1. Hf4RuIr3 (space group I4/mmm): DFT-r2SCAN absorption of a small sphere in water (400 to 700 nm) 15 μm²/μm³, absorption of a small sphere in water (700 to 1350 nm) 6.0 μm²/μm³
2. Li5 O5 Ru1 (space group C2/m, monoclinic): DFT-r2SCAN formation energy -1.9 eV per atom
3. Ca1 Y5 (space group Cm, monoclinic): DFT-r2SCAN field gradient Vzz (Ca) 0.60 ×10²¹ V/m², field gradient's asymmetry (Ca) 0.49, quadrupole coupling size (Ca) 0.591 MHz, highest NQR line (Ca) 0.124 MHz
4. LaPt6Ga4 (space group P-6m2): DFT-r2SCAN mean Bader charge (La) 1.68 e, mean Bader charge (Pt) -0.74 e, mean Bader charge (Ga) 0.69 e
5. Al4 Ba2 Cu1 Ga3 (space group P-4m2, tetragonal): DFT-r2SCAN permittivity at 633 nm (ε1) 2.7, permittivity at 633 nm (ε2) 26
6. Co1 Ni1 (space group C2/m, monoclinic): DFT-r2SCAN field gradient Vzz (Co) 1.02 ×10²¹ V/m², field gradient's asymmetry (Co) 0.45, quadrupole coupling size (Co) 10.4 MHz, highest NQR line (Co) 2.18 MHz, field gradient Vzz (Ni) 0.46 ×10²¹ V/m², field gradient's asymmetry (Ni) 1
7. Ba2 Ga1 In1 Se5 (space group Cmc21, orthorhombic): r²SCAN+rVV10 hole mass (along a) 0.65 m_e, hole mass (along c) 2.0 m_e, hole mass (along b) 2.6 m_e
8. F1 O4 V2 (space group Cc, monoclinic): r²SCAN+U shifted to the HSE06 gap refractive index at 589 nm (nearly perpendicular to the ac plane) 2.02, refractive index at 589 nm (at 27° from a) 2.09, refractive index at 589 nm (at 51° from c) 2.25
9. Sb2 Sr1 Zr1 (space group R3m, rhombohedral): r²SCAN+rVV10 quadrupole coupling size (Zr) 15.1 MHz, highest NQR line (Zr) 4.54 MHz
10. CaHf2Zn9 (space group R-3m): DFT-r2SCAN net magnetic moment 0.1 μB per atom
11. WCrRuPt (space group Pmmm): DFT-r2SCAN unscreened plasma energy of free electrons 4.80 eV, least unscreened plasma energy over polarisations 4.25 eV, lowest plasmon 13.37 eV, plasmonic quality −ε1/ε2 at 633 nm 0.12, sunlight absorbed by an opaque piece 34 %, daylight through a 10 nm film 12 %
12. Ca4Hf4O11 (space group Pm): DFT-r2SCAN mean Bader basin volume (Ca) 12.2 Å³, mean Bader basin volume (Hf) 12.8 Å³, mean Bader basin volume (O) 14.0 Å³